First-principles data

Task: estimate the DFT-HSE06 result for Cr on Al's site in α-Al2O3 (R-3c) (charge 0, spin 3/2, about C3 symmetry, nucleus: Al with 6 O at 1.85 to 1.97 Å, 3.49 Å from the atom with the most spin, mean of 3 alike) (remark: the isotropic part lacks core polarization).
Answer: ²⁷Al isotropic hyperfine coupling constant 1.56 MHz and ²⁷Al anisotropic hyperfine constant b (A∥ = a + 2b) 0.55 MHz

Task: estimate the DD-PBE0 on HSE06 geometries result for the Al(N) defect in aluminum nitride (AlN) (charge -1, spin 1/2, about Cs symmetry, nucleus: Al with 3 N at 1.91 to 1.92 Å and 1 Al at 2.27 Å, 2.27 Å from the atom with the most spin) (remark: the isotropic part lacks core polarization).
Answer: ²⁷Al isotropic hyperfine coupling constant -24.1 MHz and ²⁷Al anisotropic hyperfine constant b (A∥ = a + 2b) -1.09 MHz